Calculated properties

We ran DFT-HSE06 on SrCrF6 (No. 166) and found that its net spin moment is 0.25 μ_B/atom. When AuCN (gold monocyanide) (No. 183) is calculated with r2SCAN+D3(BJ), the median optical excitation energy is 4.748 eV. We ran SevenNet-l3i5 (machine-learned potential) on TaNi2P2 (No. 164) and found that its ΔEf is -0.67 eV/atom. When Li14MnCuO9 (No. 143) (+2% isotropic strain within the (0001) plane) is calculated with DFT-r2SCAN, the mean in-plane stress (negative in compression) is 2.724 GPa.